{"compound": "NbMoW6", "space_group": "Pmmn, no. 59", "system": "superlattice, 2/2 stacking", "method": "PBEsol", "K_0 [GPa]": 299}